Simulation summary

According to RPBE on rescaled r2SCAN geometries, N trapped at a vacancy of Al in Al1 Ti1 (P4/mmm) (vacancy creation plus N insertion beside 1 Al and 4 Ti, NH₃ dissociating to supply N and give off H₂, removed Al at the pure element's chemical potential) (remark: not checked against measurements; run without spin, though r2SCAN would give the crystal moments) has an E_sol (no ZPE) of 1.12 eV and an energy of dissolution (r2SCAN ZPVE included) of 0.71 eV.
According to r²SCAN, a-InGaZnO (In:Ga:Zn = 2:1:2) with one O atom replaced by N (parent site O, CN = 4: Ga (1.82 Å), In (2.17, 2.27, 2.31 Å)) (remark: a learned potential made the glass; not checked against measurements, and a related check on crystals missed; a single hole may be bound too weakly; one site in one model) has a U_eff of -0.01 eV.
According to HSE06 on r2SCAN geometries, a Zn atom (bonded to 5 O; 3.08 Å from the defect) at an O vacancy holding one H (charge -1; as H on metal; the missing O was bonded to 2 In and 1 Zn; nearest metals In at 1.7 Å, In at 2.1 Å, Zn at 2.1 Å, In at 3.4 Å and In at 3.5 Å) in amorphous phase of In-Ga-Zn-O with 4:2:3 cation stoichiometry (remark: such values missed their lab check; a learned potential made the glass; metals trap two of the electrons, and in HSE06 such forms are almost never as stable as charge +1) has a C_Q(⁶⁷Zn) of -13.1 MHz.
According to optB86b-vdW, a single PtSe₂ sheet placed on a single polar sheet of CuInP₂Se₆ ((√3×√3)R30° on (1×1), polar layer strained to fit, with PtSe₂ on its Cu-free face and its dipole pointing away from that face) (remark: not checked against measurements) has a calculated band-gap energy of 0.74 eV.
At the rev-vdW-DF2 level, the reaction CNH* → NH* + C* on Si-terminated TaSi2(10-12) (remark: this method missed its lab check; the barrier may be far too high, as the path may not begin at the reactant's lowest pose) shows a forward barrier Ea,fwd, referenced to the adsorbed reactant of 1.15 eV.
According to HSE06 on r2SCAN+rVV10 geometries, polar orthorhombic (Pca21) Hf0.5Zr0.5O2 with Ti on 18.8% of the cation sites (stress-free, one quasi-random Hf13Zr13Ti6O64 cell, uniform polarization reversal with the polar and spacer layers swapping roles) has a calculated band-gap energy (at the transition state) of 4.87 eV.
At the r²SCAN level, the point defect V_Si in zinc-blende Si₀.₅Ge₀.₅ (F4̄3m) (ordered compound, not a random alloy, M_tot(q = 0) = 2 μB, M_tot(q = -1) = 3 μB, q = 0 in a local, not global, energy minimum) (remark: the spin is unsure; from an extrapolated curve; such barriers missed their lab check, and real ones can be far lower) shows a classical barrier to electron trapping by the defect in charge state 0, from configuration-coordinate curves of 0.64 eV and a ΔEb for hole capture, q = -1 (classical, from potential energy curves along the configuration coordinate) of 0.42 eV.
According to transition-state theory on optB88-vdW//r2SCAN+rVV10, the reaction WF6 → WF5* + F* (opening one of the surface's Si-N bonds) on amorphous Si3N4 with 4.3 NH2 and 4.3 NH per nm² (1.16 nm² cell, gas at 10 Pa) (remark: r2SCAN+rVV10 missed its lab check on sticking probabilities; a higher saddle may lie on the way; an unconfirmed saddle; its edge-sharing tetrahedra may be unusually reactive; one patch of a glass that a learned potential made; the adsorbed molecule has a nearly broken bond; the product can fall back, so it assumes a further step that takes 1 s; the slab has a lower form; with estimated vibrations) has a log10 of the site-normalized net reaction rate in s⁻¹ at 150 °C, with competing channels neglected of 4.1, a log10 of the site-normalized net reaction rate in s⁻¹ at 250 °C, with competing channels neglected of 2.8, a log10 of the site-normalized net reaction rate in s⁻¹ at 350 °C, with competing channels neglected of 0.4 and a log10 of the site-normalized net reaction rate in s⁻¹ at 450 °C, with competing channels neglected of -1.3.
According to RPBE//rev-vdW-DF2, *SiF₂CH₃ → *SiFCH₃ + *F on CoSi₂(111) (Si-terminated) has a forward barrier Ea,fwd, referenced to the adsorbed reactant of 0.49 eV.
According to rev-vdW-DF2, F adsorbed on free-standing monolayer 1T-ZrSe₂ has a stable charge state at midgap Fermi level of -1 e.
According to HSE06 on r2SCAN+rVV10 geometries, P42/nmc tetragonal ZrO₂, Nd on 12.5% of cation sites, compensating O vacancies on 3.12% of O sites (zero pressure, one Zr₂₈Nd₄O₆₂ SQS) (remark: the same calculation in r2SCAN+rVV10 missed its lab check; the polar phase is strongly distorted) has an energy difference from the polar Pca2_1 phase, E − E(Pca2_1) of -22.8 meV per formula unit.
According to HSE06 ΔSCF on r2SCAN geometries, an In atom (with a share of the trapped electrons; neighbours O at 2.12, 2.15, 2.18 and 2.29 Å; nearest metal Ga at 2.66 Å; 1.68 Å from the defect) at an O vacancy holding one H (charge -1; as H on metal; the missing O was bonded to 3 In and 1 Zn; nearest metals Ga at 1.6 Å, In at 1.7 Å, In at 2.4 Å, Zn at 3.0 Å and In at 3.6 Å) in amorphous phase of In-Ga-Zn-O with 2:1:1 cation stoichiometry (remark: not checked against measurements; a learned potential made the glass; metals trap two of the electrons, and in HSE06 such forms are almost never as stable as charge +1; without the cell's charged background, about 0.2 eV higher per unit of positive charge) has a core-electron binding energy shift ΔCEBE of In 3d from the In mean in the defect-free film of -0.56 eV.